Simulation summary

Calculations on C14N2H6SeS (#1) with HSE06+D3(BJ) (remark: doubtful: it includes the strain energy of another functional's geometry) yield an alloy formation enthalpy from the P1 parent compounds C7NH3S and C7NH3Se of 0.363 meV/atom.